First-principles data

PBEsol predicts that ZrTaC2 [R-3m, No. 166] has a magnetic moment of 0.00 μB per atom.
r2SCAN gives Co3Sn7 [Im-3m] a magnetic moment of 0.00 μB per atom.
r2SCAN+rVV10 gives AgCuCdSnSe4 [I-4, No. 82] a magnetic moment of 0.00 μB per atom.
optB86b-vdW gives PbBrCl [Pnma, No. 62] a magnetic moment of 0.00 μB per atom.
r2SCAN+rVV10 gives Rb2InGe4As7 [Cm, No. 8] a magnetic moment of 0.00 μB per atom.
r2SCAN predicts that calcite-type FeBO3 [R-3c] has a magnetic moment of 0.00 μB per atom.
HSE06 predicts that CsEr6CI12 [R-3, No. 148] (remark: 4f moments left out) has a magnetic moment of 0.00 μB per atom.
r2SCAN+rVV10 predicts that NbI4 [Cmc21] has a magnetic moment of 0.00 μB per atom.
r2SCAN predicts that HfTa3C2 [P-3m1, No. 164] has a magnetic moment of 0.00 μB per atom.
r2SCAN+U predicts that Cu2Ti3O8 [C2/m, No. 12] has a magnetic moment of 0.00 μB per atom.
HSE06 predicts that Rb2Pt(CN)4 [Imma, No. 74] has a magnetic moment of 0.00 μB per atom.
r2SCAN predicts that G-phase Hf6Ni16Ge7 has a magnetic moment of 0.00 μB per atom.
r2SCAN+rVV10 predicts that Ag2BeGeS4 [I-42m, No. 121] has a magnetic moment of 0.00 μB per atom.
r2SCAN gives Ba2HoNbO6 [Fm-3m, No. 225] (remark: 4f moments left out) a magnetic moment of 0.00 μB per atom.
r2SCAN predicts that Sr2Co(BO3)2 [C2/m, No. 12] has a magnetic moment of 0.00 μB per atom.
optB86b-vdW predicts that β-WB has a magnetic moment of 0.00 μB per atom.